Calculated properties

Task: estimate the PBE+D3(BJ) result for vanadyl trifluoride (VOF3) in P41.
Answer: calculated VBM–CBM gap 3.04 eV

Experimentally, MnSb (P63/mmc) has a saturation moment per atom of 1.75 μB.
Task: estimate the PBEsol result for NiAs-type MnSb in P63/mmc.
Answer: total magnetic moment per atom 1.59 Bohr magnetons per atom

Q: What does PBE give for FePt2Ni9 in Cmmm (+3% biaxial strain in the (001) plane)?
A: The total magnetic moment per atom is 0.80 Bohr magnetons per atom.

Q: What does r2SCAN give for Y4P2Te3 in P-43m?
A: The volumetric mass density is 3.976 g/cm3, the average nearest-neighbor distance ⟨d_NN⟩ is 2.903 Å, the a-axis length is 6.940 Å and the average P-site bond length (4 nearest neighbors) is 3.005 Å.